fluorinated m-ZrO2(-111) with 18.0 F/nm², top Zr atom (originally bonded to 6 F; already out on the surface, 6.4 Å from its lattice site) carrying 4 Br (the surface has 4 F fewer), 1.33 nm² supercell with the surface rebuilt / r²SCAN+rVV10 (remark: a state may be metastable; the surface has many rebuilt forms, and lower ones may exist; the surface is metastable, as it has a lower form) / Bader charge of the Zr atom: 2.37 e / total net charge on the ligands (Bader): -2.21 e / outward atomic displacement of Zr: 0.16 Å / shortest Zr–surface bond length: 2.21 Å / number of bonds still linking the Zr atom to the surface: 2